| compound | system | functional | remark | result |
|---|---|---|---|---|
| silanol-terminated SiO2 (α-cristobalite, (101) face) with 4.9 single ≡Si–OH sites per nm² | C atom (in C3H9Al; bonded to 3 H and Al; C-Al 2.03 Å) of the adsorbed product of the step O-SiMe3* + Al2Me6 → O-Al2Me5* + SiMe4 (earlier: SiMe3(NMe2) binds at O-H and loses NMe2 as HNMe2), surface concentration Γ = 0.61 nm⁻² | PBEsol ΔSCF on r2SCAN+rVV10 geometries | its lab check passed, but had no case like this; the product may have lower forms | C 1s BE (vs. E_vac of the adsorbate-free surface, one-point calibration to experiment) 289.72 eV |
| clean Ru(0001) surface | C atom (bonded to O and Ru, and to 3 Ru of the surface; one of 3 alike) of intact adsorbed tricarbonyl(1,3-cyclohexadiene)ruthenium, surface concentration Γ = 0.99 nm⁻² | RPBE ΔSCF on r2SCAN+rVV10 geometries | its lab check passed, but had no case like this; at best metastable, as a reacted form is lower | BE(C 1s) relative to the Fermi edge with single-line experimental calibration 285.38 eV |